Calculated properties

DFT (r2SCAN) predicts that Mg4SiGeSe8 in F-43m has an enthalpy of mixing ΔH_mix from the Fd-3m end members Mg2SiSe4 and Mg2GeSe4 of 0.938 meV per atom.